First-principles data

formula; symmetry; functional; shear modulus [GPa]; Young's modulus [GPa]
PbZnIn2O6; R3; DFT (r2SCAN); 58; 155
CuInSiSe4; I-4; r2SCAN+rVV10; 21; 54
KLiTe; P4/nmm; r2SCAN+rVV10; 13; 33
Ba4CaPdSi8B4O28; Fmm2, orthorhombic; DFT (r2SCAN); 51; 130
Fe2Co2Al7; C2/m, monoclinic; DFT (r2SCAN); 91; 223
NbNiOs; Cmcm; r2SCAN+rVV10; 82; 224
Cd5OS4; I-4, tetragonal; DFT (r2SCAN); 17; 47
ZnInAlO4; Cmcm, orthorhombic; DFT (r2SCAN); 70; 185
IrCu3; Pnma, orthorhombic; DFT (r2SCAN); 70; 188
CdGe2Te3; Immm, orthorhombic; r2SCAN+rVV10; 31; 79
Th2C2Se; C2/c, monoclinic; DFT (r2SCAN); 55; 140
Cu2TaPdTe4; P-42m, tetragonal; r2SCAN+rVV10; 7; 21